DFT results

DFT-r2SCAN run on monoclinic HfO2 (space group P21/c), Cd on Hf's site, net spin 1 μB at charge +1 and 0 μB at charge 0 (remark: the same atoms are lower as another defect; the host also self-traps holes; from an extrapolated curve; such barriers missed their lab check, and real ones can be far lower) finished: classical hole capture barrier at charge 0 from the configuration coordinate diagram = 0.13 eV, Marcus activation energy for hole capture by the defect in charge state 0 = 0.16 eV